When Pt₈AgAu in No. 10 is calculated with GGA-PBEsol, the bulk modulus is 254 GPa.
When LaAgBi₂ in No. 129 is calculated with PET-OMat-S (machine-learned potential), the bulk modulus is 50 GPa.
We ran HSEsol on B₂NP in No. 156 and found that its bulk modulus is 240 GPa.
We ran GGA-PBEsol on MgAgCl3 in P-31m and found that its bulk modulus is 24 GPa.
We ran MACE-MPA-0 (machine-learned potential) on Mg3ZnNi2In3 in P-62m and found that its bulk modulus is 64 GPa.
We ran GGA-PBEsol on ordered In₀.₃₇₅Ga₀.₆₂₅Sb in No. 119 and found that its bulk modulus is 47 GPa.
We ran GGA-PBEsol on ZrCuGe in No. 129 and found that its bulk modulus is 149 GPa.
We ran SOGGA11 on MoPd₂Ir in No. 63 and found that its bulk modulus is 233 GPa.
We ran GGA-PBEsol on Ti₂RhCuAl₂ in No. 187 and found that its bulk modulus is 148 GPa.
When In₃Sn₂ in No. 164 is calculated with GGA-PBEsol, the bulk modulus is 44 GPa.
We ran GGA-PBEsol on CsSiH₂ in No. 5 and found that its bulk modulus is 9 GPa.
When BaCaOS in No. 186 is calculated with PBEsol+D3(BJ), the bulk modulus is 58 GPa.
When Fe₃Al₂Si in No. 123 is calculated with GGA-PBEsol (remark: doubtful: it relaxed to a cell whose proportions differ from the given one's by over 8%), the bulk modulus is 212 GPa.
We ran SevenNet-l3i5 (machine-learned potential) on Pt2NiSi6 in P-3m1 and found that its bulk modulus is 139 GPa.
When Y₂TaNbSe₈ in No. 5 is calculated with PET-OMAD-S (machine-learned potential), the bulk modulus is 65 GPa.
When BaMgAl₃ in No. 119 is calculated with HSE, the bulk modulus is 48 GPa.
We ran GGA-PBEsol on Sc₃Ru₂Zn in No. 123 and found that its bulk modulus is 118 GPa.
We ran GGA-PBEsol on In₄Al₂NSbAs₄ in No. 6 and found that its bulk modulus is 63 GPa.
We ran HISS on NaLiSrSiO₄ in No. 82 and found that its bulk modulus is 94 GPa.
We ran GGA-PBEsol on MgPb4S4Se in C2/m and found that its bulk modulus is 54 GPa.
When GaGe₂Sb in No. 122 is calculated with PET-OMat-S (machine-learned potential), the bulk modulus is 45 GPa.
We ran rVV10 on HfZrTa2Se8 in C2/m and found that its bulk modulus is 39 GPa.
We ran HSE on BiAlPAs in No. 9 and found that its bulk modulus is 50 GPa.
We ran GGA-PBEsol on Y₄GaN₅ in No. 71 and found that its bulk modulus is 171 GPa.